crystal, symmetry, case, method, density of states within about 0.4 eV of the Fermi level [states/eV per atom]
Sc2TeSe, P63/mmc, "Cl substituting for Te, 1 in 8", LDA, 0.532
triclinic Y₈ZnAl₂, #2, "La substituting for Y (La_Y) (next to 2 Al, 10 Y and 1 Zn), 1 in 24", HSE12, 0.675
tetragonal CaIr₂Ge₂, #139, "Ru substituting for Ir (Ru_Ir), 1 in 10", optB88-vdW, 0.314
tetragonal ZrNbSi₂As₂, #99, "W substituting for Zr (W_Zr), 1 in 4", r²SCAN+SOC, 0.253
tetragonal ScZr₃Rh₁₂, #123, "neutral Rh monovacancy (V_Rh) (site 3 of 5), 32-atom cell", r²SCAN, 0.861
Zr6AuBi2, P31m, "neutral Au-on-Zr antisite (11-fold site), 27-atom cell", HSE06, 0.577
Zr2Ta2AlC3, P3m1, "neutral Al-on-Ta antisite (site 4 of 4), 48-atom cell", r²SCAN+SOC, 0.348
orthorhombic V₄Cr₃Ru, #47, -, LDA, 0.690